DFT results

| crystal | symmetry | system | theory | remark | result | experiment |
|---|---|---|---|---|---|---|
| rhombohedral Bi | R-3m, No. 166 | point defect Sb_Bi, on 1 of 32 sublattice sites | TM | doubtful: it includes the strain energy of another functional's geometry | energy of substitution 0.0 eV | - |
| 2H-CuO2Sc | P6_3/mmc, No. 194 | point defect Hg_Cu, on 1 of 8 sublattice sites | DFT-PBEsol | - | theoretical largest energy gap near the Fermi level 0.960 eV; theoretical HOMO-LUMO energy gap ΔE_HL 0.000 eV | undoped CuO2Sc (phase not stated): optical gap 3.3 eV |
| Ag2Cl3Na | I4/mmm, No. 139 | (110) surface, slab thickness = 11.0 Å | HISS | - | theoretical direct gap E_g,dir 4.321 eV | - |
| Al6BaRh | P4/mmm, No. 123 | point defect Vac_Al^{×} (next to 3 Al and 2 Rh), 32-atom cell, chemical potentials of the pure elements | DFT-PBEsol | doubtful | E_form 2.4 eV | - |
| Cl3FK2V | Immm, No. 71 | (010) surface, slab thickness = 9.8 Å | LDA+U | not the ground state | VBM depth below vacuum 3.8 eV | - |
| IrNiO4 | P2/c | (001) surface, 5.0 Å film | hybrid DFT (HSE06) | - | net spin moment 0.2 μB per atom | - |
| As4BeSn2Zn | I-42m, No. 121 | - | DFT (r2SCAN) | - | average volume per atom 24 A^3/atom | - |
| Ag6Cu | R-3 | (11-20) surface, 3.7 Å film | DFT (r2SCAN) | - | γ_surf 1.1 J/m² | - |